Q: What does PBEsol give for In₂B₂N₂AsP (space group Pm)?
A: The atomic volume is 14.2 Å^3/atom.